Computed values

| Compound | Space group | Case | Functional | off-diagonal share of the phonon thermal conductivity at room temperature from r2SCAN Boltzmann transport with one atomic species assigned a different mass [%] | Four-phonon contribution to the total scattering rate of heat-carrying phonons at room temperature with one element's mass modified (BTE, r2SCAN) [%] | Phonon mean free path at 50% cumulative lattice thermal conductivity at room temperature (BTE, r2SCAN, one element's mass changed) [nm] | κ_L along a at room temperature (BTE, r2SCAN, one element's mass modified) [W/m-K] | b-axis lattice thermal conductivity at room temperature (BTE, r2SCAN) with the atomic mass of one element changed [W/m-K] | Lattice thermal conductivity along the c axis at room temperature (BTE, r2SCAN, one element's mass modified) [W/m-K] |
|---|---|---|---|---|---|---|---|---|---|
| IrZrSb | F-43m | temperature: 300, mass of: Sb, mass: 74.9 | Boltzmann equation in r2SCAN, with Sb's mass set to 74.9 | 0.37 | 4.5 | 45.9 | 21.33 | 21.33 | 21.33 |
| wurtzite-stannite HgCu2SiS4 | - | temperature: 300, mass of: Hg, mass: 63.5 | Boltzmann equation in r2SCAN, with Hg's mass set to 63.5 | 7.12 | 20.0 | 106.8 | 2.48 | 1.95 | 2.63 |
| Mg2SeS | P-4m2 | temperature: 300, mass of: Mg, mass: 65.4 | Boltzmann equation in r2SCAN, with Mg's mass set to 65.4 | 0.48 | 10.7 | 92.6 | 16.40 | 16.40 | 13.71 |
| TiFe2Si | Fm-3m | temperature: 300, mass of: Si, mass: 18.0 | Boltzmann equation in r2SCAN, with Si's mass set to 18 | 0.25 | 2.6 | 76.9 | 58.16 | 58.16 | 58.16 |
| Zn5OS4 | I-4m2 | temperature: 300, mass of: Zn, mass: 112.4 | Boltzmann equation in r2SCAN, with Zn's mass set to 112.4 | 1.41 | 13.8 | 221.5 | 13.84 | 13.84 | 11.12 |
| ZnCdMg2O4 | I-42m | temperature: 300, mass of: Mg, mass: 65.4 | Boltzmann equation in r2SCAN, with Mg's mass set to 65.4 | 0.88 | 7.5 | 85.1 | 21.57 | 21.57 | 16.43 |
| Mg2CaAs2 | P-3m1 | temperature: 300, grain: 20, mass of: Ca, mass: 87.6 | Boltzmann equation in r2SCAN, with Ca's mass set to 87.6 | 1.06 | 10.1 | 30.1 | 6.03 | 6.03 | 5.93 |
| rock-salt barium telluride | - | temperature: 300, mass of: Te, mass: 55.0 | Boltzmann equation in r2SCAN, with Te's mass set to 55 | 0.54 | 12.4 | 36.9 | 6.17 | 6.17 | 6.17 |
| kesterite silver zinc tin sulfide | - | temperature: 300, grain: 20, mass of: Ag, mass: 63.5 | Boltzmann equation in r2SCAN, with Ag's mass set to 63.5 | 11.29 | 35.5 | 18.8 | 1.22 | 1.22 | 1.17 |
| chalcopyrite magnesium germanium phosphide | - | temperature: 300, mass of: Mg, mass: 112.4 | Boltzmann equation in r2SCAN+rVV10, with Mg's mass set to 112.4 | 0.68 | 8.4 | 335.2 | 17.04 | 17.04 | 17.24 |
| zinc aluminate spinel | - | temperature: 300, mass of: Zn, mass: 36.6 | Boltzmann equation in r2SCAN, with Zn's mass set to 36.6 | 3.09 | 2.9 | 114.2 | 34.86 | 34.86 | 34.86 |
| Si2BP | I-42d | temperature: 300, mass of: B, mass: 28.1 | Boltzmann equation in r2SCAN, with B's mass set to 28.1 | 1.00 | 4.0 | 226.4 | 127.95 | 127.95 | 125.43 |